Task: estimate the GFN1-xTB (tight binding) result for B₃N₂P [I-4m2, #119] (at 9 GPa).
Answer: volume 7.6 Å^3/atom

Q: What does r²SCAN+SOC give for Al₂AuTi₃ [P4/mmm, #123] (fixed Ti₃CuAl₂ cell)?
A: The DOS near EF (about ±0.2 eV) is 0.849 states/eV per atom.